{"compound": "a-Si3N4 with 4.3 NH2/nm² and 4.3 NH/nm²", "system": "full inhibitor layer of butylamine (bound by BuNH2 → C4H11N*), 1.16 nm² cell, 1.7 molecules per nm²", "method": "r2SCAN+rVV10", "remark": "another form might fill its gaps; one patch of a glass that a learned potential made; sensitive to the site; the slab has a lower form", "mean nitrogen-silicon bond length to the surface [Å]": 2.02, "mean Bader charge of the largest adsorbed fragment of a molecule [e]": 0.00, "dipole moment change per cell with respect to the uninhibited surface (positive end outward = positive) [e Å]": 0.41}